An O atom (neighbours Ga at 1.97 Å (which has 4 O), Ga at 2.10 Å (5 O), In at 2.12 Å (6 O), In at 2.23 Å (7 O); 1.89 Å from the defect) at an O vacancy (charge +2; the missing O was bonded to 2 In and 1 Ga; nearest metals Ga at 2.0 Å, In at 2.3 Å, In at 2.5 Å, Ga at 2.7 Å and In at 3.0 Å) in indium gallium oxide (amorphous, 2 In per 1 Ga) was studied in DFT-r2SCAN (remark: not checked against measurements; a learned potential made the glass; without the cell's charged background, about 0.2 eV higher per unit of positive charge; with the core hole its sign may differ), where its O 1s XPS binding energy shift (initial-state approximation) referenced to the mean of all O sites in the defect-free film equals 0.74 eV and its initial-state oxygen 1s core-electron binding energy minus that of the same atom without the defect equals 1.10 eV.
An O atom (bonded to 1 Ga and 2 Zn; 3.10 Å from the defect) at an O vacancy (charge 0; the missing O was bonded to 1 Ga and 3 Zn; nearest metals Zn at 1.4 Å, Ga at 1.7 Å, Zn at 1.9 Å, Zn at 2.4 Å and Zn at 3.4 Å) in amorphous Ga-Zn oxide (Ga:Zn = 1:2) was studied in DFT-r2SCAN (remark: not checked against measurements; a learned potential made the glass; with the core hole its sign may differ), where its O 1s XPS binding energy shift (initial-state approximation) referenced to the mean of all O sites in the defect-free film equals 0.15 eV and its initial-state oxygen 1s core-electron binding energy minus that of the same atom without the defect equals -0.13 eV.
Within DFT-r2SCAN, an O atom (of a hydroxyl; neighbours Ga at 1.89 Å (which has 4 O), Zn at 2.03 Å (4 O), Zn at 2.35 Å (3 O); H at 1.002 Å; 1.0 Å from the defect) at interstitial H (charge -1; as a hydroxyl; nearest metals Ga at 2.5 Å, Zn at 2.5 Å, Zn at 2.5 Å, Zn at 2.6 Å and Ga at 2.7 Å) in gallium zinc oxide (amorphous, 2 Ga per 1 Zn) (remark: not checked against measurements; a learned potential made the glass; metals trap two of the electrons; includes a lasting rearrangement of the glass; without the cell's charged background, about 0.2 eV higher per unit of positive charge; with the core hole its sign may differ) is found to have an O 1s XPS binding energy shift (initial-state approximation) referenced to the mean of all O sites in the defect-free film of 1.08 eV and an initial-state oxygen 1s core-electron binding energy minus that of the same atom without the defect of 1.40 eV.
An O atom (bonded to 3 Ga; 3.64 Å from the defect) at interstitial H (charge -1; as a hydroxyl; nearest metals Zn at 2.3 Å, Zn at 2.4 Å, In at 2.6 Å, Ga at 2.6 Å and Ga at 2.7 Å) in amorphous In-Ga-Zn-O (In:Ga:Zn = 2:3:1) was studied in DFT-r2SCAN (remark: not checked against measurements; a learned potential made the glass; metals trap two of the electrons, and in HSE06 such forms are almost never as stable as charge +1; includes a lasting rearrangement of the glass; without the cell's charged background, about 0.2 eV higher per unit of positive charge; with the core hole its sign may differ), where its O 1s XPS binding energy shift (initial-state approximation) referenced to the mean of all O sites in the defect-free film equals 0.66 eV and its initial-state oxygen 1s core-electron binding energy minus that of the same atom without the defect equals 0.20 eV.
An O atom (bonded to 1 In and 3 Zn; 2.66 Å from the defect) at an O vacancy holding two H (charge +2; as one H on metal and a hydroxyl; the missing O was bonded to 1 In and 2 Zn; nearest metals Zn at 1.9 Å, Zn at 2.0 Å, In at 2.2 Å, Zn at 2.7 Å and Zn at 3.1 Å) in amorphous In-Ga-Zn oxide (In:Ga:Zn = 5:1:6) was studied in DFT-r2SCAN (remark: not checked against measurements; a learned potential made the glass; without the cell's charged background, about 0.2 eV higher per unit of positive charge; with the core hole its sign may differ), where its O 1s XPS binding energy shift (initial-state approximation) referenced to the mean of all O sites in the defect-free film equals -0.01 eV and its initial-state oxygen 1s core-electron binding energy minus that of the same atom without the defect equals -0.13 eV.
An O atom (bonded to 4 In; 3.77 Å from the defect) at interstitial H (charge +1; as a hydroxyl; nearest metals In at 2.6 Å, In at 2.6 Å, In at 2.8 Å, Zn at 2.9 Å and Zn at 3.1 Å) in indium zinc oxide (amorphous, 1 In per 1 Zn) was studied in DFT-r2SCAN (remark: not checked against measurements; a learned potential made the glass; without the cell's charged background, about 0.2 eV higher per unit of positive charge; with the core hole its sign may differ), where its O 1s XPS binding energy shift (initial-state approximation) referenced to the mean of all O sites in the defect-free film equals 0.29 eV and its initial-state oxygen 1s core-electron binding energy minus that of the same atom without the defect equals 0.23 eV.
An O atom (bonded to 3 Ga; 3.24 Å from the defect) at interstitial H (charge -1; as a hydroxyl; nearest metals Ga at 2.4 Å, Ga at 2.5 Å, Ga at 2.5 Å, Ga at 2.7 Å and Ga at 2.9 Å) in gallium zinc oxide (amorphous, 5 Ga per 1 Zn) was studied in DFT-r2SCAN (remark: not checked against measurements; a learned potential made the glass; metals trap two of the electrons; includes a lasting rearrangement of the glass; without the cell's charged background, about 0.2 eV higher per unit of positive charge; with the core hole its sign may differ), where its O 1s XPS binding energy shift (initial-state approximation) referenced to the mean of all O sites in the defect-free film equals 0.09 eV and its initial-state oxygen 1s core-electron binding energy minus that of the same atom without the defect equals 0.23 eV.
An O atom (bonded to 3 In and 1 Ga; 3.66 Å from the defect) at an O vacancy holding one H (charge -1; as H on metal; the missing O was bonded to 3 In and 1 Ga; nearest metals In at 1.6 Å, Ga at 1.7 Å, In at 2.4 Å, In at 2.4 Å and Ga at 3.6 Å) in indium gallium oxide (amorphous, 1 In per 1 Ga) was studied in DFT-r2SCAN (remark: not checked against measurements; a learned potential made the glass; metals trap two of the electrons, and in HSE06 such forms are almost never as stable as charge +1; without the cell's charged background, about 0.2 eV higher per unit of positive charge; with the core hole its sign may differ), where its O 1s XPS binding energy shift (initial-state approximation) referenced to the mean of all O sites in the defect-free film equals -0.03 eV and its initial-state oxygen 1s core-electron binding energy minus that of the same atom without the defect equals -0.07 eV.
An O atom (bonded to 1 In, 1 Ga and 1 Zn; to 2 In, 1 Ga and 1 Zn without the defect; 2.19 Å from the defect) at an O vacancy (charge +2; the missing O was bonded to 1 In, 1 Ga and 2 Zn; nearest metals Zn at 1.9 Å, Ga at 2.2 Å, In at 2.6 Å, Zn at 2.7 Å and Zn at 3.0 Å) in amorphous InGaZnO4 of low density (4.75 g/cm³) was studied in DFT-r2SCAN (remark: not checked against measurements; a learned potential made the glass; includes a lasting rearrangement of the glass; without the cell's charged background, about 0.2 eV higher per unit of positive charge; with the core hole its sign may differ), where its O 1s XPS binding energy shift (initial-state approximation) referenced to the mean of all O sites in the defect-free film equals -0.23 eV and its initial-state oxygen 1s core-electron binding energy minus that of the same atom without the defect equals 0.02 eV.
An O atom (bonded to 1 Ga and 2 Zn; 3.50 Å from the defect) at an O vacancy (charge +2; the missing O was bonded to 2 Ga and 1 Zn; nearest metals Ga at 2.1 Å, Zn at 2.6 Å, Zn at 3.0 Å, Ga at 3.3 Å and Zn at 3.4 Å) in gallium zinc oxide (amorphous, 1 Ga per 5 Zn) was studied in DFT-r2SCAN (remark: not checked against measurements; a learned potential made the glass; without the cell's charged background, about 0.2 eV higher per unit of positive charge; with the core hole its sign may differ), where its O 1s XPS binding energy shift (initial-state approximation) referenced to the mean of all O sites in the defect-free film equals 0.23 eV and its initial-state oxygen 1s core-electron binding energy minus that of the same atom without the defect equals 0.40 eV.
Within DFT-r2SCAN, an O atom (bonded to 2 In and 2 Zn; 2.76 Å from the defect) at an O vacancy holding two H (charge 0; as two H on metals; the missing O was bonded to 1 In and 2 Zn; nearest metals Zn at 2.0 Å, In at 2.1 Å, Zn at 2.3 Å, In at 3.4 Å and In at 3.4 Å) in indium zinc oxide (amorphous, 2 In per 1 Zn) (remark: not checked against measurements; a learned potential made the glass; with the core hole its sign may differ) is found to have an O 1s XPS binding energy shift (initial-state approximation) referenced to the mean of all O sites in the defect-free film of 0.32 eV and an initial-state oxygen 1s core-electron binding energy minus that of the same atom without the defect of 0.09 eV.
Within DFT-r2SCAN, an O atom (bonded to 4 In; 3.29 Å from the defect) at interstitial H (charge -1; as a hydroxyl; nearest metals In at 2.6 Å, In at 2.7 Å, In at 2.7 Å, In at 3.0 Å and In at 3.1 Å) in amorphous In-Ga-Zn-O (In:Ga:Zn = 4:1:1) (remark: not checked against measurements; a learned potential made the glass; it may ionize in a larger cell; metals trap two of the electrons, and in HSE06 such forms are almost never as stable as charge +1; without the cell's charged background, about 0.2 eV higher per unit of positive charge; with the core hole its sign may differ) is found to have an O 1s XPS binding energy shift (initial-state approximation) referenced to the mean of all O sites in the defect-free film of -0.61 eV and an initial-state oxygen 1s core-electron binding energy minus that of the same atom without the defect of -0.02 eV.
An O atom (bonded to 2 In, 1 Ga and 1 Zn; 3.94 Å from the defect) at interstitial H (charge -1; as a hydroxyl; nearest metals Ga at 2.4 Å, Zn at 2.5 Å, In at 2.6 Å, In at 2.8 Å and In at 2.9 Å) in amorphous In-Ga-Zn-O (In:Ga:Zn = 3:1:1) was studied in DFT-r2SCAN (remark: not checked against measurements; a learned potential made the glass; it may ionize in a larger cell; metals trap two of the electrons, and in HSE06 such forms are almost never as stable as charge +1; includes a lasting rearrangement of the glass; without the cell's charged background, about 0.2 eV higher per unit of positive charge; with the core hole its sign may differ), where its O 1s XPS binding energy shift (initial-state approximation) referenced to the mean of all O sites in the defect-free film equals 0.19 eV and its initial-state oxygen 1s core-electron binding energy minus that of the same atom without the defect equals -0.06 eV.
An O atom (bonded to 1 In, 1 Ga and 2 Zn; 2.88 Å from the defect) at an O vacancy holding one H (charge -1; as H on metal; the missing O was bonded to 2 In and 1 Ga; nearest metals In at 1.9 Å, Ga at 1.9 Å, In at 2.4 Å, Zn at 2.6 Å and Zn at 3.3 Å) in amorphous In-Ga-Zn-O (In:Ga:Zn = 2:1:3) was studied in DFT-r2SCAN (remark: not checked against measurements; a learned potential made the glass; it may ionize in a larger cell; metals trap two of the electrons, and in HSE06 such forms are almost never as stable as charge +1; without the cell's charged background, about 0.2 eV higher per unit of positive charge; with the core hole its sign may differ), where its O 1s XPS binding energy shift (initial-state approximation) referenced to the mean of all O sites in the defect-free film equals -0.40 eV and its initial-state oxygen 1s core-electron binding energy minus that of the same atom without the defect equals 0.20 eV.
An O atom (bonded to 1 In and 2 Ga; to 1 In, 1 Ga and 1 Zn without the defect; 1.63 Å from the defect) at an O vacancy (charge +2; the missing O was bonded to 2 Ga and 1 Zn; nearest metals Ga at 1.8 Å, Zn at 1.9 Å, Ga at 2.7 Å, In at 3.1 Å and Zn at 3.1 Å) in amorphous In-Ga-Zn oxide (In:Ga:Zn = 1:3:6) was studied in DFT-r2SCAN (remark: not checked against measurements; a learned potential made the glass; without the cell's charged background, about 0.2 eV higher per unit of positive charge; with the core hole its sign may differ), where its O 1s XPS binding energy shift (initial-state approximation) referenced to the mean of all O sites in the defect-free film equals -0.12 eV and its initial-state oxygen 1s core-electron binding energy minus that of the same atom without the defect equals 0.21 eV.
An O atom (bonded to 4 Zn; 1.89 Å from the defect) at an O vacancy (charge +2; the missing O was bonded to 4 Zn; nearest metals Zn at 1.7 Å, Zn at 2.4 Å, Zn at 2.7 Å, Zn at 2.9 Å and In at 3.1 Å) in indium zinc oxide (amorphous, 1 In per 5 Zn) was studied in DFT-r2SCAN (remark: not checked against measurements; a learned potential made the glass; includes a lasting rearrangement of the glass; without the cell's charged background, about 0.2 eV higher per unit of positive charge; with the core hole its sign may differ), where its O 1s XPS binding energy shift (initial-state approximation) referenced to the mean of all O sites in the defect-free film equals -0.11 eV and its initial-state oxygen 1s core-electron binding energy minus that of the same atom without the defect equals 0.01 eV.
Within DFT-r2SCAN, an O atom (bonded to 2 Ga and 1 Zn; 3.08 Å from the defect) at an O vacancy (charge 0; the missing O was bonded to 2 Ga and 1 Zn; nearest metals Ga at 1.7 Å, Ga at 1.7 Å, Zn at 2.8 Å, Ga at 3.2 Å and Ga at 3.3 Å) in amorphous In-Ga-Zn-O (In:Ga:Zn = 1:3:2) (remark: not checked against measurements; a learned potential made the glass; with the core hole its sign may differ) is found to have an O 1s XPS binding energy shift (initial-state approximation) referenced to the mean of all O sites in the defect-free film of 0.49 eV and an initial-state oxygen 1s core-electron binding energy minus that of the same atom without the defect of 0.21 eV.
Within DFT-r2SCAN, an O atom (bonded to 1 In, 1 Ga and 1 Zn; 2.18 Å from the defect) at interstitial H (charge +1; as a hydroxyl; nearest metals Zn at 2.3 Å, Zn at 2.5 Å, Zn at 2.8 Å, Ga at 3.1 Å and Zn at 3.1 Å) in amorphous In-Ga-Zn oxide (In:Ga:Zn = 3:1:2) (remark: not checked against measurements; a learned potential made the glass; without the cell's charged background, about 0.2 eV higher per unit of positive charge; with the core hole its sign may differ) is found to have an O 1s XPS binding energy shift (initial-state approximation) referenced to the mean of all O sites in the defect-free film of -0.28 eV and an initial-state oxygen 1s core-electron binding energy minus that of the same atom without the defect of 0.21 eV.
Within DFT-r2SCAN, an O atom (bonded to 2 In and 2 Zn; 3.34 Å from the defect) at an O vacancy (charge +2; the missing O was bonded to 1 In, 1 Ga and 1 Zn; nearest metals In at 2.2 Å, Ga at 2.3 Å, Zn at 2.4 Å, Zn at 3.2 Å and Zn at 3.3 Å) in amorphous In-Ga-Zn-O (In:Ga:Zn = 1:1:2) (remark: not checked against measurements; a learned potential made the glass; without the cell's charged background, about 0.2 eV higher per unit of positive charge; with the core hole its sign may differ) is found to have an O 1s XPS binding energy shift (initial-state approximation) referenced to the mean of all O sites in the defect-free film of -0.22 eV and an initial-state oxygen 1s core-electron binding energy minus that of the same atom without the defect of -0.13 eV.
An O atom (bonded to 1 In and 3 Ga; 3.75 Å from the defect) at an O vacancy holding one H (charge +1; as H on metal; the missing O was bonded to 1 In and 2 Ga; nearest metals Ga at 2.0 Å, In at 2.1 Å, Ga at 3.0 Å, Ga at 3.1 Å and Ga at 3.6 Å) in amorphous In-Ga oxide (In:Ga = 1:5) was studied in DFT-r2SCAN (remark: not checked against measurements; a learned potential made the glass; without the cell's charged background, about 0.2 eV higher per unit of positive charge; with the core hole its sign may differ), where its O 1s XPS binding energy shift (initial-state approximation) referenced to the mean of all O sites in the defect-free film equals -0.19 eV and its initial-state oxygen 1s core-electron binding energy minus that of the same atom without the defect equals -0.01 eV.
An O atom (bonded to 3 In and 1 Ga; 3.19 Å from the defect) at an O vacancy holding one H (charge -1; as H on metal; the missing O was bonded to 1 In, 1 Ga and 1 Zn; nearest metals Zn at 1.9 Å, Ga at 1.9 Å, In at 2.2 Å, Ga at 3.2 Å and In at 3.7 Å) in amorphous In-Ga-Zn oxide (In:Ga:Zn = 3:2:1) was studied in DFT-r2SCAN (remark: not checked against measurements; a learned potential made the glass; metals trap two of the electrons, and in HSE06 such forms are almost never as stable as charge +1; without the cell's charged background, about 0.2 eV higher per unit of positive charge; with the core hole its sign may differ), where its O 1s XPS binding energy shift (initial-state approximation) referenced to the mean of all O sites in the defect-free film equals 0.35 eV and its initial-state oxygen 1s core-electron binding energy minus that of the same atom without the defect equals 0.10 eV.
Within DFT-r2SCAN, an O atom (neighbours Zn at 1.87 Å (which has 3 O), Zn at 1.99 Å (4 O), Zn at 2.00 Å (4 O), Zn at 2.03 Å (4 O); 2.8 Å from the defect) at an O vacancy (charge +2; the missing O was bonded to 1 In and 3 Zn; nearest metals Zn at 1.6 Å, Zn at 2.2 Å, Zn at 2.2 Å, In at 3.2 Å and In at 3.3 Å) in amorphous In-Zn oxide (In:Zn = 1:2) (remark: not checked against measurements; a learned potential made the glass; includes a lasting rearrangement of the glass; without the cell's charged background, about 0.2 eV higher per unit of positive charge; with the core hole its sign may differ) is found to have an O 1s XPS binding energy shift (initial-state approximation) referenced to the mean of all O sites in the defect-free film of 0.88 eV and an initial-state oxygen 1s core-electron binding energy minus that of the same atom without the defect of 0.69 eV.
Within DFT-r2SCAN, an O atom (neighbours Ga at 1.90 Å (which has 4 O), Zn at 1.91 Å (4 O), In at 2.13 Å (6 O), Ga at 2.25 Å (5 O)) in amorphous In-Ga-Zn-O (In:Ga:Zn = 5:1:3) (quenched sample no. 6, free of defects) (remark: not checked against measurements; a learned potential made the glass) is found to have an O 1s XPS binding energy shift (initial-state approximation) referenced to the mean of all O sites in the defect-free film of -0.16 eV.
An O atom (bonded to 2 In, 1 Ga and 1 Zn; 3.61 Å from the defect) at interstitial H (charge -1; as a hydroxyl; nearest metals Zn at 2.3 Å, Zn at 2.4 Å, In at 2.4 Å, Zn at 2.5 Å and Ga at 3.3 Å) in amorphous In-Ga-Zn-O (In:Ga:Zn = 2:1:2) was studied in DFT-r2SCAN (remark: not checked against measurements; a learned potential made the glass; it may ionize in a larger cell; metals trap two of the electrons, and in HSE06 such forms are almost never as stable as charge +1; without the cell's charged background, about 0.2 eV higher per unit of positive charge; with the core hole its sign may differ), where its O 1s XPS binding energy shift (initial-state approximation) referenced to the mean of all O sites in the defect-free film equals 0.66 eV and its initial-state oxygen 1s core-electron binding energy minus that of the same atom without the defect equals -0.01 eV.
Within DFT-r2SCAN, an O atom (bonded to 2 Ga and 1 Zn; 2.73 Å from the defect) at interstitial H (charge +1; as a hydroxyl; nearest metals Zn at 2.4 Å, Ga at 2.4 Å, Zn at 2.4 Å, Ga at 2.6 Å and Zn at 3.0 Å) in gallium zinc oxide (amorphous, 1 Ga per 1 Zn) (remark: not checked against measurements; a learned potential made the glass; without the cell's charged background, about 0.2 eV higher per unit of positive charge; with the core hole its sign may differ) is found to have an O 1s XPS binding energy shift (initial-state approximation) referenced to the mean of all O sites in the defect-free film of 0.12 eV and an initial-state oxygen 1s core-electron binding energy minus that of the same atom without the defect of 0.04 eV.
An O atom (bonded to 3 Ga; 3.55 Å from the defect) at interstitial H (charge -1; as a hydroxyl; nearest metals Ga at 2.5 Å, Ga at 2.5 Å, Ga at 2.7 Å, Ga at 3.2 Å and Ga at 3.2 Å) in amorphous Ga2O3 was studied in DFT-r2SCAN (remark: not checked against measurements; a learned potential made the glass; metals trap two of the electrons; without the cell's charged background, about 0.2 eV higher per unit of positive charge; with the core hole its sign may differ), where its O 1s XPS binding energy shift (initial-state approximation) referenced to the mean of all O sites in the defect-free film equals -0.41 eV and its initial-state oxygen 1s core-electron binding energy minus that of the same atom without the defect equals -0.59 eV.
An O atom (bonded to 3 In; 3.39 Å from the defect) at an O vacancy holding one H (charge -1; as H on metal; the missing O was bonded to 4 In; nearest metals In at 2.0 Å, In at 2.0 Å, In at 2.5 Å, In at 2.5 Å and Zn at 3.4 Å) in amorphous In-Ga-Zn oxide (In:Ga:Zn = 10:1:1) was studied in DFT-r2SCAN (remark: not checked against measurements; a learned potential made the glass; it may ionize in a larger cell; metals trap two of the electrons, and in HSE06 such forms are almost never as stable as charge +1; without the cell's charged background, about 0.2 eV higher per unit of positive charge; with the core hole its sign may differ), where its O 1s XPS binding energy shift (initial-state approximation) referenced to the mean of all O sites in the defect-free film equals -0.31 eV and its initial-state oxygen 1s core-electron binding energy minus that of the same atom without the defect equals 0.03 eV.
An O atom (bonded to 2 In and 2 Ga; 3.18 Å from the defect) at an O vacancy holding one H (charge -1; as H on metal; the missing O was bonded to 3 Ga; nearest metals Ga at 1.6 Å, In at 2.2 Å, Ga at 2.3 Å, Ga at 2.9 Å and Ga at 3.4 Å) in amorphous In-Ga oxide (In:Ga = 1:2) was studied in DFT-r2SCAN (remark: not checked against measurements; a learned potential made the glass; metals trap two of the electrons, and in HSE06 such forms are almost never as stable as charge +1; without the cell's charged background, about 0.2 eV higher per unit of positive charge; with the core hole its sign may differ), where its O 1s XPS binding energy shift (initial-state approximation) referenced to the mean of all O sites in the defect-free film equals 0.15 eV and its initial-state oxygen 1s core-electron binding energy minus that of the same atom without the defect equals -0.18 eV.
An O atom (bonded to 4 In; 3.42 Å from the defect) at interstitial H (charge +1; as a hydroxyl; nearest metals In at 2.4 Å, In at 2.7 Å, In at 2.8 Å, In at 2.9 Å and In at 3.7 Å) in amorphous In2O3 was studied in DFT-r2SCAN (remark: not checked against measurements; a learned potential made the glass; without the cell's charged background, about 0.2 eV higher per unit of positive charge; with the core hole its sign may differ), where its O 1s XPS binding energy shift (initial-state approximation) referenced to the mean of all O sites in the defect-free film equals 0.42 eV and its initial-state oxygen 1s core-electron binding energy minus that of the same atom without the defect equals 0.06 eV.